DFT results

slab model of the tetragonal Hf₀.₅Zr₀.₅O₂ (112) surface (P42/nmc, free-standing, 8 cation layers), orientation given in the axes of a 3.6 × 3.6 × 5.2 Å cell, Hf planes alternating with Zr planes, 4 H₂O per surface, in-plane cell area 37 Å² by PBEsol on r2SCAN+rVV10 geometries (remark: the same calculation in r2SCAN+rVV10 missed its lab check; it may have no barrier to the lower form; rough, as the bare film leaves this phase; only metastable) => energy change from the bare film (per H2O taken up, negative if favorable) -1.190 eV
free-standing (001) slab of polar orthorhombic (Pca21) HfO₂ with 6 cation layers, polar direction [001], N substituting for lattice O (positive face) and adsorbed H⁺ (negative face), each at 1 per 26 Å² cell by r2SCAN on r2SCAN+rVV10 geometries (remark: not checked against measurements; rough, as the bare film leaves this phase) => energy change from the bare film (per pair of charges put on the faces, taking up NH3 and giving off H2O, negative if favorable) 3.154 eV
free-standing (011) slab of polar orthorhombic (Pca21) ZrO₂ with 8 cation layers, bulk P along [001], H₂O surface density of 5 per 38 Å² on each of the two faces by r2SCAN+rVV10 (remark: this method missed its lab check; includes the effect of the field from its faces' net charge; rough, as the bare film leaves this phase) => energy change from the bare film (per H2O taken up, negative if favorable) -1.046 eV